Relaxed structures from a DFT study of these cases:
- As on Si's site with added H near the interface of HfO2/SiO2 on Si0.75Ge0.25(001) strained to Si
- As on Si's site near the interface of HfO2/SiO2 on Si0.75Ge0.25(001) strained to Si

They can include metastable forms and reference structures, such as a clean host or a free molecule. Learned potentials proposed many of the starting structures, and made any amorphous part.

A periodic cell (AsGe22H4Hf33O130Si99, charge -1), relaxed in r2SCAN:
289
Lattice="10.8885 0 0 0 10.8885 0 1.0626 -0.3853 38.1647" pbc="T T T"
O 2.835 2.786 0.059
O 8.306 8.152 0.109
Si 4.043 3.881 0.227
Si 9.472 9.287 0.208
Si 1.594 1.765 0.335
Si 1.997 7.075 0.306
Si 4.069 9.401 0.288
Si 7.203 6.998 0.41
Si 7.501 1.816 0.496
Si 9.142 3.583 0.493
Ge 2.827 0.072 1.545
Si 0.24 8.156 1.503
Si 8.511 0.067 1.644
Si 5.671 2.792 1.6
Si 3.067 5.523 1.647
Ge 5.588 8.197 1.64
Ge 8.305 5.408 1.735
Ge 0.068 2.77 1.773
Si 4.295 1.396 2.937
Ge 1.558 4.226 3.012
Si 9.807 6.807 2.968
Si 1.517 9.538 2.975
Ge 7.02 9.631 2.984
Si 6.91 4.107 3.13
Si 4.333 6.821 3.119
Si 9.764 1.309 3.184
Si 5.61 0.071 4.376
Ge 2.936 2.748 4.368
Si 8.338 2.732 4.429
Si 0.198 5.527 4.443
Si 2.909 8.218 4.376
Ge 8.402 8.172 4.361
Si 0.257 -0.029 4.478
Si 5.649 5.484 4.518
Si 1.587 1.382 5.812
Si 6.973 1.39 5.766
Si 4.26 4.12 5.794
Si 9.72 4.117 5.78
Si 7.039 6.84 5.829
Si 1.564 6.872 5.764
Si 9.74 9.536 5.786
Si 4.279 9.582 5.764
Ge 8.354 0.022 7.143
Si 0.2 2.749 7.149
Si 5.65 8.219 7.145
Si 2.964 0.059 7.174
Ge 5.61 2.734 7.165
Ge 2.904 5.496 7.162
Si 8.405 5.491 7.177
Ge 11.067 8.164 7.184
Si 9.735 1.385 8.532
Si 1.54 4.115 8.543
Si 4.317 6.844 8.525
Si 4.287 1.378 8.606
Ge 7.002 4.144 8.562
Si 9.719 6.809 8.612
Si 7.005 9.548 8.559
Ge 1.571 9.585 8.56
Si 5.688 0.023 9.931
Si 11.031 0.019 9.925
Si 2.932 2.815 9.893
Si 5.621 5.519 9.919
Si 8.355 8.199 9.947
Ge 8.361 2.705 9.958
Si 11.099 5.457 9.951
Ge 2.962 8.176 9.958
Si 1.557 1.411 11.144
Si 9.702 4.126 11.286
Si 4.22 4.245 11.274
Si 1.547 6.82 11.335
Si 6.977 6.844 11.29
Si 4.368 9.569 11.293
Si 7.07 1.266 11.372
Si 9.682 9.561 11.362
Ge 2.965 0.116 12.513
Ge 11.051 2.666 12.551
As 5.644 2.721 12.746
Ge 8.323 5.479 12.68
Si 2.954 5.561 12.697
Si 11.082 8.193 12.673
Si 8.341 -0.039 12.816
Ge 5.67 8.192 12.761
Ge 1.582 4.07 13.88
Si 1.653 9.598 13.878
Si 4.282 1.27 14.143
Si 9.772 1.304 14.066
Si 9.742 6.83 14.076
Si 7.019 4.115 14.19
Si 4.221 6.894 14.191
Ge 7.044 9.51 14.367
Si 2.649 2.502 15.235
Si 10.923 5.194 15.221
Si 0.557 0.181 15.293
Si 8.721 2.948 15.318
Si 3.256 8.757 15.349
Si 5.827 5.742 15.441
Si 5.055 10.379 15.438
Si 8.247 7.805 15.615
O 1.539 1.412 15.753
O 9.835 4.073 15.808
O 7.03 6.753 15.903
H 0.784 5.812 16.337
O 3.075 3.298 16.591
O 8.167 2.192 16.665
O 11.194 10.252 16.709
H 5.298 -0.08 16.847
O 2.466 8.628 16.827
O 5.118 5.371 16.87
O 8.888 8.051 17.124
Si 1.272 9.353 17.67
Si 2.597 3.368 18.127
O 6.472 3.527 18.1
Si 7.863 2.702 18.163
O 10.035 5.897 18.179
O 1.073 3.96 18.251
Si 5.311 4.637 18.28
Si 9.782 7.488 18.355
O 11.209 8.249 18.384
O 9.229 3.45 18.67
O 2.687 1.89 18.757
O 3.826 4.207 18.813
Si 10.505 4.474 18.809
O 1.959 10.246 18.842
O 7.475 1.472 19.119
O 5.938 5.575 19.453
Si 2.062 0.738 19.679
O 9.004 7.728 19.797
O 0.559 1.259 20.05
O 6.665 10.057 20.146
Si 7.533 0.532 20.412
O 10.728 4.716 20.388
O 9.124 0.232 20.627
O 2.917 0.555 21.038
Si 6.379 5.176 20.959
Si 10.39 1.016 21.219
O 7.823 4.521 21.243
Si 9.192 7.975 21.388
Hf 5.995 8.781 21.465
O 5.278 4.143 21.597
O 6.373 6.644 21.676
O 7.065 1.205 21.799
O 3.245 5.744 21.828
O 10.355 8.94 21.767
Hf 9.712 4.449 21.983
O 10.028 2.4 22.066
O 4.143 8.217 22.052
O 9.319 6.565 22.245
O 7.848 8.551 22.216
O 2.842 3.129 22.326
O 1.543 7.683 22.317
Si 3.882 4.35 22.35
O 11.054 0.269 22.501
Si 3.007 7.17 22.534
O 5.397 10.256 22.733
Hf 3.137 1.02 22.942
O 11.284 4.799 23.309
Hf 0.689 9.222 23.291
Hf 7.575 6.618 23.491
O 2.583 9.94 23.454
Hf 6.574 0.836 23.686
O 4.896 1.94 23.735
O 1.586 1.802 23.901
O 3.835 4.582 24.011
O 6.461 4.991 23.982
Hf 10.43 1.528 24.117
O 8.851 4.851 24.117
O 8.403 1.968 24.166
O 3.339 7.19 24.21
O 5.874 7.598 24.206
Hf 1.839 3.815 24.334
Hf 4.436 9.179 24.284
O 11.455 7.816 24.825
Hf 10.422 6.02 24.892
O 8.721 7.44 24.947
O 10.628 10.59 24.896
Hf 5.032 5.908 25.145
O 6.213 10.135 25.05
O 3.71 0.324 25.219
Hf 7.496 3.592 25.172
O 10.992 3.06 25.42
O 1.372 5.468 25.628
O 6.572 1.659 25.701
Hf 4.531 2.184 25.87
O 2.708 3 26.063
O 5.58 3.998 26.096
Hf 2.15 7.304 26.172
O 3.709 8.759 26.189
O 6.691 6.261 26.485
O 3.752 6.009 26.669
O 8.594 9.759 26.681
O 9.783 5.985 26.768
Hf 6.808 -0.253 26.913
Hf 8.29 7.576 26.941
O 1.448 0.763 27.01
O 1.274 9.109 27.029
Hf 10.514 10.407 26.95
O 7.989 3.746 27.064
Hf 3.015 10.462 27.062
O 9.917 1.44 27.194
Hf 0.933 2.703 27.318
O 4.687 0.883 27.51
O 6.485 8.808 27.715
Hf 6.503 4.905 28.052
O 1.939 6.893 28.232
O 9.967 7.937 28.176
O 7.259 1.124 28.348
O 10.383 3.904 28.359
Hf 8.87 2.485 28.536
O 2.232 3.782 28.48
O 4.895 3.669 28.623
Hf 3.375 5.46 28.656
O 8.017 6.163 28.706
Hf 9.949 5.845 28.909
O 5.218 6.382 29.007
O 2.764 9.711 29.027
O 10.612 10.324 29.034
Hf 0.827 8.501 29.138
Hf 5.589 1.872 29.36
O 0.916 1.858 29.505
Hf 5.756 8.322 29.547
O 7.292 3.46 29.56
O 5.403 10.48 29.82
O 3.719 1.5 30.049
O 11.061 6.927 30.27
O 9.271 1.872 30.43
Hf 2.347 2.961 30.36
O 2.894 5.104 30.54
O 7.373 8.198 30.522
Hf 10.891 0.481 30.744
Hf 3.599 10.356 30.68
O 9.53 4.659 30.889
O 4.394 8.464 31.045
O 0.909 9.352 31.046
O 5.84 2.5 31.392
Hf 7.919 3.237 31.553
O 1.938 0.848 31.756
O 1.042 3.677 31.81
Si 10.564 4.495 32.111
Si 7.701 8.395 32.093
O 3.49 3.371 32.228
O 7.061 4.924 32.221
Hf 11.155 7.861 32.306
O 9.87 0.086 32.433
O 2.382 7.203 32.416
O 9.162 7.832 32.353
O 7.454 9.942 32.465
Hf 2.502 5.174 32.622
Si 4.823 2.593 32.671
O 7.792 1.695 32.776
O 11.224 5.804 32.777
O 6.488 7.582 32.906
O 3.199 9.829 32.855
O 4.253 1.105 33.029
Si 8.396 0.238 33.079
Si 2.738 0.468 33.147
O 4.713 5.935 33.093
Hf 4.042 7.942 33.121
O 9.736 3.581 33.206
Si 6.363 5.929 33.243
O 5.433 3.313 33.999
O 11.181 8.721 34.087
O 1.912 0.775 34.461
O 2.43 5.187 34.579
O 8.246 0.058 34.7
O 7.174 5.831 34.653
Si 9.963 3.429 34.874
O 3.402 7.598 34.97
O 11.493 2.88 35.194
O 8.768 2.499 35.399
O 9.624 4.91 35.407
O 9.245 7.465 35.383
O 3.474 2.54 35.462
Si 5.101 2.796 35.533
Si 10.742 8.137 35.523
Si 1.942 1.959 35.585
Si 8.476 6.057 35.617
Si 2.425 6.437 35.607
Si 7.79 1.232 35.716
O 6.178 1.559 35.659
O 11.804 6.967 35.865
O 5.435 3.796 36.773
O 10.808 9.211 36.766
O 1.848 1.274 37.044
O 2.832 5.869 37.072
O 7.862 5.986 37.113
O 8.122 0.769 37.213
H 5.782 9.587 37.242
H 10.695 3.621 37.331
O 4.02 7.916 37.964

A periodic cell (AsGe22H4Hf33O130Si99, net moment 1 μB), relaxed in r2SCAN:
289
Lattice="10.8885 0 0 0 10.8885 0 1.0626 -0.3853 38.1647" pbc="T T T"
O 2.838 2.781 0.079
O 8.307 8.149 0.127
Si 4.046 3.876 0.223
Si 9.474 9.283 0.202
Si 1.592 1.762 0.33
Si 1.997 7.07 0.296
Si 4.068 9.401 0.282
Si 7.203 6.993 0.404
Si 7.502 1.814 0.488
Si 9.142 3.584 0.487
Ge 2.825 0.069 1.542
Si 0.242 8.151 1.5
Si 8.513 0.064 1.638
Si 5.675 2.788 1.604
Si 3.068 5.519 1.641
Ge 5.586 8.193 1.632
Ge 8.303 5.403 1.734
Ge 0.066 2.766 1.768
Si 4.293 1.391 2.935
Ge 1.556 4.224 3
Si 9.806 6.803 2.963
Si 1.517 9.535 2.97
Ge 7.018 9.627 2.972
Si 6.912 4.104 3.131
Si 4.333 6.819 3.113
Si 9.764 1.306 3.178
Si 5.61 0.06 4.371
Ge 2.931 2.747 4.359
Si 8.34 2.727 4.427
Si 0.198 5.521 4.436
Si 2.909 8.214 4.371
Ge 8.4 8.172 4.35
Si 0.256 -0.033 4.472
Si 5.649 5.484 4.514
Si 1.585 1.38 5.805
Si 6.973 1.382 5.757
Si 4.257 4.116 5.786
Si 9.726 4.111 5.778
Si 7.038 6.842 5.823
Si 1.563 6.867 5.757
Si 9.739 9.531 5.778
Si 4.281 9.57 5.763
Ge 8.354 0.016 7.138
Si 2.962 0.055 7.169
Si 0.201 2.745 7.153
Ge 5.608 2.729 7.15
Ge 2.903 5.493 7.159
Si 8.406 5.487 7.172
Si 5.652 8.215 7.152
Ge 11.066 8.159 7.175
Si 9.734 1.38 8.529
Si 1.538 4.116 8.542
Ge 6.996 4.134 8.546
Si 4.313 6.84 8.53
Ge 1.567 9.58 8.549
Si 4.289 1.38 8.593
Si 9.72 6.808 8.604
Si 7.008 9.546 8.56
Si 5.681 0.025 9.931
Si 11.033 0.013 9.919
Si 2.933 2.804 9.893
Si 5.63 5.506 9.924
Si 11.095 5.455 9.949
Si 8.358 8.195 9.946
Ge 8.359 2.712 9.952
Ge 2.958 8.178 9.954
Si 1.553 1.406 11.142
Si 9.704 4.12 11.288
Si 4.234 4.217 11.289
Si 1.55 6.818 11.329
Si 6.98 6.841 11.291
Si 4.368 9.562 11.291
Si 7.058 1.282 11.375
Si 9.689 9.553 11.36
Ge 2.959 0.107 12.509
Ge 11.052 2.662 12.553
Ge 8.329 5.479 12.685
Si 2.955 5.556 12.705
Si 11.087 8.187 12.677
Si 8.341 -0.038 12.818
As 5.649 2.722 12.758
Ge 5.674 8.191 12.758
Ge 1.571 4.072 13.885
Si 1.649 9.593 13.881
Si 4.272 1.274 14.131
Si 9.774 1.308 14.07
Si 9.744 6.838 14.082
Si 7.016 4.118 14.193
Si 4.225 6.904 14.191
Ge 7.039 9.507 14.364
Si 2.643 2.511 15.242
Si 10.92 5.2 15.235
Si 0.553 0.174 15.302
Si 8.72 2.942 15.333
Si 3.252 8.759 15.363
Si 5.062 10.384 15.44
Si 5.818 5.749 15.456
Si 8.25 7.81 15.629
O 1.562 1.388 15.741
O 9.823 4.083 15.802
O 7.05 6.735 15.888
H 0.791 5.813 16.345
O 3.066 3.306 16.591
O 8.171 2.181 16.67
O 11.19 10.247 16.711
H 5.303 -0.061 16.843
O 2.463 8.634 16.831
O 5.104 5.394 16.878
O 8.887 8.057 17.128
Si 1.267 9.355 17.686
Si 2.59 3.371 18.136
O 6.468 3.538 18.055
Si 7.854 2.706 18.169
O 1.065 3.964 18.244
O 10.031 5.898 18.168
Si 5.309 4.642 18.286
Si 9.778 7.487 18.368
O 11.207 8.245 18.383
O 2.68 1.889 18.749
O 9.222 3.458 18.659
O 3.823 4.209 18.81
Si 10.499 4.478 18.817
O 1.956 10.253 18.843
O 7.448 1.489 19.126
O 5.947 5.569 19.452
Si 2.06 0.745 19.69
O 8.997 7.728 19.798
O 0.558 1.266 20.052
O 6.659 10.063 20.146
Si 7.525 0.538 20.417
O 10.723 4.724 20.388
O 9.12 0.246 20.606
O 2.921 0.56 21.039
Si 6.383 5.181 20.967
Si 10.383 1.023 21.22
O 7.827 4.522 21.239
Si 9.191 7.983 21.392
Hf 5.993 8.792 21.477
O 5.279 4.149 21.595
O 6.38 6.653 21.671
O 10.363 8.945 21.748
O 7.067 1.206 21.807
O 3.246 5.747 21.825
Hf 9.711 4.454 21.995
O 4.141 8.221 22.042
O 10.024 2.408 22.063
O 9.317 6.572 22.244
O 7.852 8.564 22.22
O 2.848 3.13 22.326
O 1.543 7.686 22.314
Si 3.884 4.355 22.352
O 11.038 0.271 22.5
Si 3.007 7.175 22.532
O 5.385 10.269 22.739
Hf 3.142 1.023 22.95
O 11.287 4.805 23.308
Hf 0.687 9.224 23.288
Hf 7.576 6.629 23.497
O 2.579 9.944 23.452
Hf 6.573 0.841 23.697
O 4.897 1.949 23.744
O 1.585 1.804 23.895
O 3.834 4.59 24.01
O 6.464 5 23.979
Hf 10.429 1.53 24.121
O 8.854 4.855 24.113
O 8.403 1.973 24.167
O 3.341 7.197 24.207
O 5.873 7.607 24.201
Hf 1.84 3.818 24.335
Hf 4.432 9.185 24.289
O 11.456 7.818 24.823
Hf 10.424 6.023 24.896
O 8.725 7.444 24.95
O 10.629 10.591 24.896
Hf 5.033 5.914 25.144
O 6.214 10.138 25.053
O 3.71 0.327 25.218
Hf 7.496 3.597 25.173
O 10.993 3.063 25.419
O 1.374 5.47 25.629
O 6.575 1.662 25.706
Hf 4.535 2.189 25.881
O 2.711 3.001 26.06
O 5.581 4.002 26.09
Hf 2.15 7.307 26.171
O 3.709 8.762 26.191
O 6.693 6.262 26.482
O 3.753 6.013 26.668
O 8.596 9.76 26.683
O 9.784 5.985 26.77
Hf 6.812 -0.255 26.918
Hf 8.292 7.577 26.945
O 1.449 0.765 27.009
O 1.274 9.109 27.029
Hf 10.514 10.409 26.951
O 7.99 3.747 27.065
Hf 3.013 10.464 27.065
O 9.917 1.442 27.192
Hf 0.932 2.705 27.318
O 4.684 0.88 27.512
O 6.487 8.806 27.717
Hf 6.503 4.906 28.051
O 1.938 6.893 28.231
O 9.967 7.936 28.18
O 7.259 1.123 28.351
O 10.383 3.903 28.361
Hf 8.87 2.485 28.537
O 2.234 3.78 28.479
O 4.898 3.658 28.612
Hf 3.372 5.461 28.653
O 8.016 6.163 28.707
Hf 9.948 5.844 28.911
O 5.217 6.378 29.007
O 2.764 9.711 29.026
O 10.612 10.324 29.034
Hf 0.827 8.502 29.138
Hf 5.591 1.871 29.363
O 0.916 1.857 29.506
Hf 5.757 8.318 29.548
O 7.292 3.46 29.561
O 5.402 10.475 29.819
O 3.721 1.497 30.054
O 11.061 6.927 30.273
O 9.27 1.871 30.431
Hf 2.348 2.959 30.36
O 2.897 5.102 30.539
O 7.374 8.195 30.525
Hf 10.891 0.48 30.744
Hf 3.599 10.353 30.679
O 9.529 4.658 30.892
O 4.394 8.46 31.046
O 0.911 9.352 31.046
O 5.842 2.496 31.395
Hf 7.92 3.235 31.552
O 1.939 0.847 31.759
O 1.045 3.678 31.81
Si 10.566 4.495 32.111
Si 7.701 8.395 32.095
O 3.492 3.37 32.229
O 7.063 4.921 32.225
Hf 11.155 7.859 32.301
O 9.871 0.084 32.435
O 2.383 7.202 32.417
O 9.162 7.833 32.361
O 7.453 9.942 32.467
Hf 2.503 5.174 32.617
Si 4.823 2.591 32.671
O 7.795 1.696 32.784
O 11.224 5.804 32.78
O 6.489 7.581 32.909
O 3.203 9.828 32.857
O 4.254 1.107 33.04
Si 8.398 0.237 33.078
Si 2.74 0.467 33.148
O 4.713 5.933 33.095
Hf 4.044 7.941 33.118
O 9.741 3.578 33.209
Si 6.363 5.928 33.242
O 5.433 3.313 34.002
O 11.188 8.715 34.089
O 1.915 0.773 34.464
O 2.427 5.181 34.579
O 8.249 0.054 34.702
O 7.174 5.83 34.655
Si 9.965 3.427 34.871
O 3.405 7.595 34.974
O 11.494 2.878 35.204
O 8.774 2.498 35.41
O 9.626 4.906 35.413
O 9.248 7.463 35.393
O 3.476 2.538 35.477
Si 5.103 2.793 35.53
Si 10.747 8.131 35.52
Si 1.944 1.958 35.583
Si 8.478 6.053 35.612
Si 2.427 6.434 35.6
Si 7.792 1.23 35.711
O 6.18 1.558 35.665
O 11.808 6.965 35.879
O 5.436 3.791 36.778
O 10.808 9.207 36.768
O 1.848 1.272 37.047
O 2.837 5.862 37.07
O 7.865 5.98 37.114
O 8.118 0.767 37.215
H 5.784 9.589 37.24
H 10.705 3.634 37.334
O 4.016 7.917 37.969

A periodic cell (AsGe22H4Hf33O130Si99, charge +1), relaxed in r2SCAN:
289
Lattice="10.8885 0 0 0 10.8885 0 1.0626 -0.3853 38.1647" pbc="T T T"
O 2.844 2.775 0.1
O 8.312 8.147 0.147
Si 4.052 3.871 0.22
Si 9.48 9.279 0.197
Si 1.595 1.758 0.325
Si 2.001 7.064 0.287
Si 4.072 9.399 0.276
Si 7.208 6.987 0.398
Si 7.506 1.811 0.481
Si 9.146 3.581 0.482
Ge 2.828 0.065 1.538
Si 0.247 8.143 1.496
Si 8.52 0.061 1.631
Si 5.681 2.782 1.607
Si 3.075 5.515 1.635
Ge 5.589 8.187 1.626
Ge 8.305 5.396 1.732
Ge 0.066 2.761 1.763
Si 4.295 1.381 2.933
Ge 1.558 4.22 2.988
Si 9.81 6.796 2.957
Si 1.522 9.528 2.965
Ge 7.021 9.623 2.96
Si 6.918 4.099 3.133
Si 4.337 6.815 3.107
Si 9.767 1.301 3.173
Ge 2.93 2.743 4.348
Ge 8.402 8.168 4.339
Si 5.613 0.046 4.367
Si 8.347 2.721 4.425
Si 0.203 5.513 4.429
Si 2.911 8.206 4.365
Si 0.259 -0.04 4.464
Si 5.652 5.481 4.51
Si 6.976 1.372 5.746
Si 1.566 6.859 5.75
Si 1.587 1.374 5.796
Si 4.256 4.11 5.774
Si 9.737 4.102 5.775
Si 7.044 6.84 5.818
Si 9.741 9.524 5.767
Si 4.286 9.553 5.763
Ge 8.354 0.008 7.128
Ge 5.609 2.721 7.133
Si 2.962 0.044 7.157
Si 0.208 2.736 7.157
Ge 2.905 5.484 7.152
Si 8.414 5.482 7.163
Si 5.657 8.199 7.163
Ge 11.067 8.151 7.164
Si 9.733 1.369 8.521
Si 1.542 4.114 8.543
Ge 6.997 4.125 8.522
Si 4.309 6.822 8.539
Ge 1.565 9.571 8.535
Si 4.291 1.375 8.572
Si 9.724 6.804 8.597
Si 7.013 9.541 8.558
Si 5.67 0.021 9.924
Si 11.031 0.002 9.908
Ge 8.362 2.721 9.938
Si 2.936 2.779 9.891
Si 5.65 5.482 9.934
Si 11.093 5.45 9.947
Ge 2.955 8.176 9.948
Si 8.361 8.188 9.941
Si 1.54 1.397 11.136
Si 9.706 4.114 11.289
Si 4.268 4.158 11.315
Si 1.56 6.807 11.322
Si 6.985 6.84 11.294
Si 4.369 9.55 11.288
Si 7.038 1.306 11.359
Si 9.694 9.544 11.352
Ge 2.944 0.091 12.495
Ge 11.05 2.658 12.556
Si 2.965 5.542 12.726
Ge 8.339 5.483 12.688
Si 11.094 8.177 12.684
Si 8.338 -0.034 12.821
As 5.652 2.727 12.769
Ge 5.678 8.191 12.757
Ge 1.546 4.078 13.896
Si 1.638 9.593 13.886
Si 4.236 1.286 14.105
Si 9.771 1.314 14.078
Si 9.742 6.851 14.092
Si 7.009 4.136 14.195
Si 4.228 6.925 14.198
Ge 7.03 9.511 14.364
Si 0.543 0.169 15.316
Si 2.624 2.528 15.254
Si 10.907 5.213 15.256
Si 8.712 2.939 15.35
Si 3.243 8.774 15.378
Si 5.063 10.405 15.433
Si 5.803 5.767 15.477
Si 8.251 7.822 15.646
O 1.583 1.364 15.731
O 9.797 4.099 15.795
O 7.07 6.718 15.871
H 0.793 5.815 16.359
O 3.056 3.313 16.595
O 8.164 2.171 16.674
O 11.181 10.243 16.715
H 5.299 -0.016 16.827
O 2.459 8.647 16.835
O 5.088 5.425 16.89
O 8.886 8.065 17.134
Si 1.261 9.361 17.706
O 6.463 3.556 18.005
Si 7.84 2.714 18.177
Si 2.58 3.377 18.15
O 1.055 3.97 18.236
O 10.024 5.9 18.157
Si 5.306 4.65 18.295
Si 9.773 7.486 18.384
O 11.205 8.241 18.382
O 9.214 3.463 18.643
O 2.672 1.891 18.746
O 3.82 4.214 18.807
Si 10.49 4.484 18.828
O 1.953 10.264 18.845
O 7.41 1.511 19.136
O 5.956 5.565 19.453
Si 2.058 0.754 19.707
O 8.988 7.729 19.799
O 11.445 1.274 20.056
O 6.652 10.069 20.143
Si 7.515 0.544 20.423
O 10.717 4.732 20.39
O 9.116 0.266 20.578
O 2.926 0.564 21.044
Si 6.388 5.187 20.978
Si 10.373 1.031 21.221
O 7.83 4.52 21.229
Si 9.188 7.99 21.398
Hf 5.989 8.803 21.49
O 5.279 4.156 21.593
O 6.387 6.662 21.668
O 10.368 8.949 21.73
O 7.069 1.206 21.816
O 3.244 5.75 21.82
Hf 9.707 4.459 22.011
O 4.138 8.222 22.022
O 10.018 2.416 22.06
O 9.311 6.578 22.242
O 7.854 8.579 22.224
O 2.852 3.131 22.325
O 1.541 7.689 22.307
Si 3.883 4.36 22.354
O 11.017 0.272 22.5
Si 3.006 7.179 22.526
O 5.373 10.281 22.744
Hf 3.148 1.027 22.964
O 11.289 4.81 23.307
Hf 0.685 9.225 23.285
O 2.574 9.947 23.449
Hf 7.576 6.642 23.505
Hf 6.572 0.845 23.709
O 4.9 1.958 23.753
O 1.581 1.805 23.89
O 3.832 4.598 24.01
O 6.465 5.009 23.974
Hf 10.426 1.53 24.129
O 8.855 4.859 24.108
O 8.401 1.977 24.168
O 3.342 7.206 24.201
O 5.871 7.619 24.194
Hf 1.84 3.821 24.337
Hf 4.426 9.192 24.296
O 11.457 7.819 24.818
Hf 10.425 6.025 24.901
O 10.631 10.591 24.897
O 8.729 7.449 24.952
Hf 5.032 5.92 25.142
O 6.211 10.142 25.057
O 3.707 0.332 25.213
Hf 7.494 3.602 25.173
O 10.993 3.068 25.418
O 1.376 5.472 25.629
O 6.576 1.666 25.712
Hf 4.537 2.195 25.891
O 2.71 3.002 26.058
O 5.58 4.007 26.083
Hf 2.149 7.309 26.172
O 3.708 8.766 26.193
O 6.695 6.263 26.477
O 3.754 6.018 26.666
O 8.595 9.761 26.685
O 9.784 5.985 26.772
Hf 6.809 -0.257 26.925
Hf 8.291 7.579 26.949
O 1.447 0.768 27.009
O 1.272 9.11 27.028
Hf 10.513 10.411 26.952
O 7.989 3.749 27.064
Hf 3.009 10.466 27.067
O 9.916 1.445 27.189
Hf 0.93 2.707 27.319
O 4.684 0.875 27.512
O 6.49 8.8 27.718
Hf 6.502 4.907 28.049
O 1.935 6.893 28.23
O 9.965 7.935 28.183
O 7.26 1.121 28.354
O 10.382 3.904 28.363
Hf 8.868 2.485 28.536
O 2.235 3.779 28.479
O 4.899 3.651 28.602
Hf 3.37 5.462 28.65
O 8.014 6.164 28.707
Hf 9.947 5.844 28.913
O 5.216 6.374 29.006
O 2.761 9.71 29.025
O 10.612 10.325 29.035
Hf 0.826 8.502 29.137
Hf 5.591 1.87 29.363
O 0.916 1.857 29.507
Hf 5.76 8.313 29.55
O 7.291 3.461 29.561
O 5.402 10.468 29.814
O 3.723 1.495 30.057
O 11.061 6.928 30.277
O 9.268 1.871 30.433
Hf 2.35 2.957 30.359
O 2.9 5.101 30.539
O 7.377 8.192 30.529
Hf 10.891 0.48 30.744
Hf 3.599 10.349 30.676
O 9.529 4.657 30.896
O 4.394 8.456 31.048
O 0.913 9.352 31.046
O 5.845 2.493 31.397
Hf 7.921 3.233 31.551
O 1.94 0.848 31.761
O 1.048 3.68 31.81
Si 10.569 4.495 32.112
Si 7.702 8.396 32.097
O 3.494 3.37 32.23
O 7.066 4.918 32.231
Hf 11.155 7.858 32.296
O 9.873 0.083 32.437
O 2.384 7.202 32.419
O 9.163 7.836 32.37
O 7.451 9.944 32.469
Hf 2.505 5.175 32.612
Si 4.825 2.591 32.67
O 7.799 1.699 32.794
O 11.225 5.804 32.782
O 6.49 7.582 32.913
O 3.207 9.828 32.859
Si 8.399 0.237 33.077
Si 2.743 0.466 33.147
O 4.255 1.11 33.051
O 4.714 5.932 33.098
Hf 4.046 7.941 33.114
O 9.748 3.576 33.213
Si 6.364 5.929 33.242
O 5.434 3.313 34.004
O 11.197 8.709 34.092
O 1.919 0.772 34.467
O 2.425 5.176 34.579
O 8.255 0.052 34.704
O 7.176 5.829 34.658
Si 9.969 3.425 34.87
O 3.408 7.593 34.978
O 11.496 2.877 35.218
O 8.782 2.497 35.423
O 9.63 4.902 35.42
O 9.253 7.46 35.406
O 3.48 2.537 35.494
Si 5.106 2.789 35.526
Si 10.754 8.125 35.518
Si 1.947 1.957 35.581
Si 8.482 6.05 35.608
Si 2.43 6.43 35.594
Si 7.796 1.229 35.706
O 6.184 1.558 35.672
O 11.815 6.964 35.897
O 5.442 3.785 36.784
O 10.81 9.204 36.77
O 1.851 1.269 37.05
O 2.844 5.855 37.068
O 7.87 5.975 37.116
O 8.116 0.762 37.216
H 5.792 9.588 37.239
H 10.719 3.644 37.339
O 4.018 7.917 37.974
